[RPBE] a single Al adatom on Cu(100) under 3% of biaxial compression (remark: not checked against measurements): hopping diffusion barrier in the easiest direction = 0.464 eV, barrier for exchange with a surface atom = 0.649 eV
[PBEsol] W/Au(111) (single adatom, 1.5% biaxial compression) (remark: not checked against measurements; the adatom is metastable, as it's lower once it enters or rearranges the surface): hopping diffusion barrier in the easiest direction = 0.054 eV, barrier for exchange with a surface atom = 0.279 eV
[RPBE] isolated Pd adatom on 2 ML of pseudomorphic Pd on W(110) (remark: not checked against measurements; the added element's arrangement is assumed): hopping diffusion barrier in the easiest direction = 0.394 eV, barrier for exchange with a surface atom = 1.007 eV
[PBEsol] single Zn adatom on Si(100)-(2×1), with one OH and one H on each dimer, and every OH on the same side of the row (remark: the same calculation in r2SCAN+rVV10 missed its lab check on barriers; the adatom is only metastable, as it can react with the surface; the search for paths was incomplete; a saddle lies slightly off the traced path): hopping diffusion barrier in the easiest direction = 0.194 eV